Computed values

β-silicon nitride [P6_3/m, No. 176], substitutional hafnium impurity at the silicon site adjacent to a substitutional hafnium impurity at the silicon site (Hf_{Si}–Hf_{Si}), net charge 0 e by r2SCAN (remark: such values missed their lab check) → initial-state N 1s core-level shift ΔEB with respect to the perfect crystal for the atom at 4.1 Å from the defect centre 0.77 eV, initial-state Si 2p core-level shift ΔEB with respect to the perfect crystal for the atom at 4.2 Å from the defect centre -0.09 eV